formula; space group; system; method; remark; energy of substitution [eV]
corundum-type In2S3; -; Ge atom occupying an In lattice site (Ge_In), 1 in 12; DFT-PBE; doubtful: it includes the strain energy of another functional's geometry; 1.30
In2GaSbAs2; P3m1; Ge atom occupying a Ga lattice site (Ge_Ga) (next to 3 As and 1 Sb), 1 in 6; MACE-MPA-0 (machine-learned potential); -; 0.87
scheelite-type PbWO4; I41/a; Cl substituting for O, 1 in 16; revPBE; doubtful: it includes the strain energy of another functional's geometry; 2.94
sulvanite-type Cu3TaS4; P-43m; Co atom occupying a Cu lattice site (Co_Cu), 1 in 12; PET-OMat-S (machine-learned potential); -; 0.53
ordered Ge0.5Si2.5N4; I-4; Ga atom occupying a Si lattice site (Ga_Si) (site 1 of 2), 1 in 10; DFT-PBEsol; -; 2.77
D022 ZrAl3; I4/mmm; Cd atom occupying an Al lattice site (Cd_Al) (site 2 of 2), 1 in 27; DFT-PBEsol; doubtful: it includes the strain energy of another functional's geometry; 0.78
SnGe2O6; C2; Bi substituting for Sn, 1 in 4; r2SCAN+D3(BJ)-ATM; -; 2.59
Se; P3_121; substitutional Cl impurity (Cl_Se), under -2.25% of biaxial strain in the (0001) plane, 1 in 27; DFT (LDA); -; 0.15
zeta-Fe2N-type W2C; -; B atom occupying a C lattice site (B_C), 1 in 8; DFT-r2SCAN; doubtful: it includes the strain energy of another functional's geometry; -0.28
ScAlO3; R32; Ga atom occupying an Al lattice site (Ga_Al), 1 in 8; DFT-PBEsol; -; 2.85
GaB2N3; Imm2; C atom occupying a N lattice site (C_N) (3-fold site), 1 in 15; DFT-r2SCAN; -; 3.86
SnSi3Ge4; C2; B substituting for Si (site 3 of 3), 1 in 12; DFT-PBEsol; -; 0.84
WMoN2; P63/mmc; C substituting for N, 1 in 16; DFT-PBEsol; doubtful: it includes the strain energy of another functional's geometry; 0.66
Ti5Nb; P6/mmm; Zr atom occupying a Ti lattice site (Zr_Ti) (14-fold site), 1 in 30; PET-OMat-S (machine-learned potential); -; 0.22
Si6CGe5; Pmm2; In atom occupying a Si lattice site (In_Si) (site 2 of 4), 1 in 12; PET-OMat-S (machine-learned potential); -; -0.25
Ba3Hf2SnO9; P4/mmm; Rb atom occupying a Ba lattice site (Rb_Ba) (site 2 of 2), 1 in 6; DFT-PBEsol; doubtful; 4.61